Computed values

According to PBEsol, CoNiSi (Pnma, orthorhombic) has a formation enthalpy of -0.5 eV/atom.

According to r²SCAN+D3(BJ), an In substitutional on Pt (InPt) in SnPt2Se6 (P-3m1, trigonal) (25% In) has a cell parameter a of 3.783 angstrom, a c-axis lattice parameter of 16.72 angstrom, an average nearest-neighbor distance at the 6-coordinate dopant site of 2.721 angstrom and a relative change in mean atomic volume of 1.198 %.

According to revPBE+D3(BJ)-ATM, a vanadium substitutional on Nb in NbMoSe2Te2 (P-6m2, hexagonal) (25% V) (remark: doubtful) has an average DOS within approximately ±0.4 eV of the Fermi level of 0.452 states/eV per atom and a spin polarization near EF of -15.18 %.

According to HSE06+D3(BJ), a (110) slab of rock-salt lithium chloride (7.2 Å film) has a calculated minimum direct band gap of 6.388 eV. Measurements on bulk LiCl (rock salt, Fm-3m) find a band gap of 9.4 eV (mostly low-temperature values).

According to HSE06, a sheet of In2SbCl (P-6m2) (2 layers) has an electron work function of 4.9 eV.

According to PBE, a neutral Nb vacancy (VNb) in Nb2CrB2 (P4/mbm, tetragonal) (30-atom cell) has an average outward breathing displacement of the defect's nearest neighbours of -0.011 angstrom and a maximum host-atom displacement of 0.047 angstrom.

According to TPSS, a W substitutional on Zr (WZr) in HfZrCN (R3m, rhombohedral) (1 in 7) (remark: doubtful: it includes the strain energy of another functional's geometry) has an energy of substitution of 3.0 eV.

According to PBE+D3(BJ), N substituting for Si (next to 1 C) in Si7C (P-43m) (1 in 28) (remark: doubtful: it includes the strain energy of another functional's geometry) has an energy of substitution of -1.2 eV.

At the SCAN level, a (001) slab of FeB-type hafnium monosilicide (10.5 Å film) (remark: doubtful: it includes the strain energy of another functional's geometry) shows a surface formation energy of 2.5 J m⁻².

At the r²SCAN level, a (010) slab of K2Au2GeSe4 (Fddd, orthorhombic) (14.0 Å film) shows an electron affinity (EA) of 3.7 eV.

At the PET-OMAD-S (machine-learned potential) level, a neutral C vacancy (VC) (site 3 of 4) in MoSi3C4 (P3m1, trigonal) (32-atom cell, from the pure elements) shows an E_form of 1.3 eV.

At the PBE0@PBE level, ordered AlP0.25As0.75 (Pmm2, orthorhombic) shows a calculated max. energy gap near EF of 2.588 eV and a calculated gap between the highest occupied and lowest unoccupied levels of 2.588 eV.

According to vdW-DF-cx, γ-TiCu has a calculated E_gap of 0.0 eV.

At the PBEsol level, a (001) slab of rock-salt cadmium oxide (9.4 Å film) (remark: doubtful) shows an electron work function of 5.0 eV.

According to PET-OMAD-S+D3(BJ) (machine-learned potential), a Cl substitutional on Te (ClTe) (6-fold site) in rhombohedral antimony telluride (R-3m, rhombohedral) (1 in 21) has an energy of substitution of -0.6 eV.

At the PBEsol level, a neutral Mn vacancy (VMn) in MnFeAuAl (F-43m, cubic) (32-atom cell) shows an average DOS within approximately ±0.4 eV of the Fermi level of 0.656 states/eV per atom, a spin polarization near EF of -7.40 %, a total magnetic moment per cell of 36.35 Bohr magnetons and a largest atomic spin magnetic moment of 3.069 Bohr magnetons.